Simulation summary

Task: estimate the optB88-vdW//rev-vdW-DF2 result for the reaction Ti(CH3CH(CH3)O)2* → Ti(CH3CH(CH3)O)* + CH3CH(CH3)O* on Si/Ti-terminated C54-TiSi2(131) (axes a < b < c) (remark: this method puts whole depositions too far uphill).
Answer: reaction energy (each species adsorbed separately) 1.00 eV

Task: estimate the TASK on r²SCAN+rVV10 geometries result for the short-circuited TiN(111)/wz-Al<sub>0.67</sub>Sc<sub>0.33</sub>N(0001)/TiN(111) heterostructure with each electrode terminated by its Ti plane (8 cation planes thick, ordered alloy with zigzag chains of the rarer cation, rock-salt TiN strained to fit the film, abrupt single-domain model, with 1 N removed and 1 O added for each outermost cation at its top interface) (remark: not checked against measurements; the electrode is strained by up to 5.6%; a band edge is near the Fermi level in r2SCAN+rVV10, so carriers may spill into the film).
Answer: difference between the polarities in the two interfaces' mean electron barrier (polarized up minus down) -1.30 eV

Q: What does rev-vdW-DF2//r²SCAN+rVV10 give for trisilylamine adsorbed on fluorinated rutile SnO2(110), with 4.7 terminal F and 4.7 bridging F per nm² (non-dissociative adsorption, θ = 0.78 nm⁻²) (remark: not checked against measurements; the gap nearly closes, so it's sensitive to the cell and method; depends on the slab's thickness; at best metastable, as a reacted form is lower in r2SCAN+rVV10)?
A: The adsorption energy (negative if bound) is -0.68 eV.

Task: estimate the r²SCAN+rVV10 result for a gain peak (mostly the umbrella of CH3 bonded to two Rh) in the infrared difference spectrum (after less before, reacting groups only, field normal to the surface, 20 cm-1 line width) of the step AlMe3 → AlMe2* + Me* on bare Rh(111) (1.0 nm² cell) (remark: such values missed their lab check in r2SCAN+rVV10; the product may have lower forms).
Answer: harmonic wavenumber 1328 cm-1